InAsO₄ [Cmcm, orthorhombic] | r²SCAN shifted to the HSE06 gap | refractive index at long wavelengths: 1.81 | electronic permittivity: 3.27 | refractive index at 589 nm: 1.84 | birefringence at long wavelengths: 0.054 | birefringence at 589 nm: 0.051 | Abbe number: 39
K₁₄Ba₂O₉ [P3̄, trigonal] | r²SCAN shifted to the HSE06 gap | onset of direct absorption at 1 per μm: 3.38 eV | theoretical onset above band gap: 0.53 eV | onset of direct absorption at 10 per μm: 3.99 eV | direct absorption at 589 nm: 0.00 per μm | efficiency of an ideal solar cell 0.5 μm thick by direct absorption: 2.2 %
CuMg14VO16 [Pmmm] | r²SCAN+U | site moments (Cu): -0.40 μB | site moments (V): 1.93 μB
Ta₂Fe₃Sn [P6₃/mmc, hexagonal] | r2SCAN meta-GGA | log moment slope with log volume: 1.63 | hydrostatic bulk modulus: 168 GPa